{"formula": "Fe₄Rh", "sg": "I4/m, no. 87", "xc": "r2SCAN meta-GGA", "net spin moment [Bohr magnetons per atom]": 2.43, "experiment": "Fe0.8Rh0.2 (alloy): saturation moment per atom = 2.42 μB"}
{"formula": "MnZr₅", "sg": "C2/m, no. 12", "xc": "r2SCAN meta-GGA", "net spin moment [Bohr magnetons per atom]": 0.27}
{"formula": "CFeTi", "sg": "P-62m, no. 189", "xc": "r2SCAN meta-GGA", "net spin moment [Bohr magnetons per atom]": 0.00}
{"formula": "TlFeCr2O8", "sg": "C2/m", "xc": "r2SCAN+U", "net spin moment [Bohr magnetons per atom]": 0.00}
{"formula": "Br₆CuIrNa", "sg": "P-31c, no. 163", "xc": "r2SCAN+rVV10", "net spin moment [Bohr magnetons per atom]": 0.11}
{"formula": "Pd₅Pt₅V", "sg": "P1, no. 1", "xc": "r2SCAN meta-GGA", "net spin moment [Bohr magnetons per atom]": 0.00}
{"formula": "F₈Li₂PdRh", "sg": "Cmmm, no. 65", "xc": "r2SCAN meta-GGA", "net spin moment [Bohr magnetons per atom]": 0.08}
{"formula": "Bi₃MnZr₅", "sg": "P-62m, no. 189", "xc": "r2SCAN meta-GGA", "net spin moment [Bohr magnetons per atom]": 0.00}
{"formula": "I₆O₁₈Rb₂Rh", "sg": "R-3, no. 148", "xc": "r2SCAN meta-GGA", "net spin moment [Bohr magnetons per atom]": 0.00}
{"formula": "Pt₂Se₆V", "sg": "P2₁/m, no. 11", "xc": "r2SCAN+rVV10", "net spin moment [Bohr magnetons per atom]": 0.12}
{"formula": "As₂Ca₆N", "sg": "P2₁/c, no. 14", "xc": "r2SCAN+rVV10", "net spin moment [Bohr magnetons per atom]": 0.11}
{"formula": "Ni5RuRh4", "sg": "C2/m", "xc": "r2SCAN meta-GGA", "net spin moment [Bohr magnetons per atom]": 0.74}
{"formula": "Ti9Ta4Al11", "sg": "Cmmm", "xc": "r2SCAN meta-GGA", "net spin moment [Bohr magnetons per atom]": 0.09}
{"formula": "CaIrMnP₂", "sg": "I-4m2, no. 119", "xc": "r2SCAN meta-GGA", "net spin moment [Bohr magnetons per atom]": 0.00}
{"formula": "Ce7FeBr12", "sg": "R-3", "xc": "r2SCAN+rVV10", "net spin moment [Bohr magnetons per atom]": 0.00}
{"formula": "SrFePoO6", "sg": "C2", "xc": "r2SCAN+U", "net spin moment [Bohr magnetons per atom]": 0.44}
{"formula": "CrRbTe₂", "sg": "P-3m1, no. 164", "xc": "r2SCAN+rVV10", "net spin moment [Bohr magnetons per atom]": 0.00}
{"formula": "Ge₂Mn", "sg": "I4/mcm, no. 140", "xc": "r2SCAN meta-GGA", "net spin moment [Bohr magnetons per atom]": 0.00}
{"formula": "La4CoN", "sg": "C2/m", "xc": "r2SCAN+rVV10", "net spin moment [Bohr magnetons per atom]": 0.07}
{"formula": "MnSe₄SnTl₂", "sg": "I-42m, no. 121", "xc": "r2SCAN+rVV10", "net spin moment [Bohr magnetons per atom]": 0.00}
{"formula": "Ce(NH3)6(BH4)3", "sg": "P21212", "xc": "r2SCAN+rVV10", "net spin moment [Bohr magnetons per atom]": 0.03}
{"formula": "Cr2CoIr", "sg": "P4/mmm", "xc": "r2SCAN meta-GGA", "net spin moment [Bohr magnetons per atom]": 0.26}
{"formula": "Co₄Pd₂Pt", "sg": "Cmmm, no. 65", "xc": "r2SCAN meta-GGA", "net spin moment [Bohr magnetons per atom]": 1.24}
{"formula": "Ga₂Np", "sg": "P6/mmm, no. 191", "xc": "r2SCAN meta-GGA", "net spin moment [Bohr magnetons per atom]": 0.00}
{"formula": "Cl₆Np", "sg": "R-3, no. 148", "xc": "r2SCAN+rVV10", "net spin moment [Bohr magnetons per atom]": 0.00}
{"formula": "AuMn₂Pd₆", "sg": "Fmmm, no. 69", "xc": "r2SCAN meta-GGA", "net spin moment [Bohr magnetons per atom]": 0.00}
{"formula": "Co(IO₃)₂·4H₂O", "sg": "P2₁/c, no. 14", "xc": "r2SCAN+rVV10", "net spin moment [Bohr magnetons per atom]": 0.14}
{"formula": "HfTi4Mn", "sg": "C2/m", "xc": "r2SCAN meta-GGA", "net spin moment [Bohr magnetons per atom]": 0.00}
{"formula": "BeMnTe₃Tl", "sg": "Cmcm, no. 63", "xc": "r2SCAN+rVV10", "net spin moment [Bohr magnetons per atom]": 0.67}
{"formula": "CrCsI₆V", "sg": "P312, no. 149", "xc": "r2SCAN+U+rVV10", "net spin moment [Bohr magnetons per atom]": 0.67}
{"formula": "Fr₃O₃Tc", "sg": "P2₁/m, no. 11", "xc": "r2SCAN+rVV10", "net spin moment [Bohr magnetons per atom]": 0.00}
{"formula": "Mn4As3", "sg": "C2/m", "xc": "r2SCAN meta-GGA", "net spin moment [Bohr magnetons per atom]": 0.60}